First-principles data

We ran rev-vdW-DF2//r²SCAN+rVV10 on a neutral C atom on As's site in clean InAs(001)-β2(2×4) (2.96 nm² cell) (remark: r2SCAN+rVV10 missed its lab check; a carrier lies partly on the slab's underside; may include the trapping of the dopant's carrier) and found that its segregation energy from the seventh atomic layer to the top atomic layer (negative if favourable) is 0.15 eV, its segregation energy from the seventh atomic layer to the third atomic layer (a fourfold site) (negative if favourable) is -0.09 eV, its segregation energy from the seventh atomic layer to the third atomic layer (a threefold site next to one anion) (negative if favourable) is 0.13 eV and its segregation energy from the seventh atomic layer to the fifth atomic layer (negative if favourable) is 0.01 eV.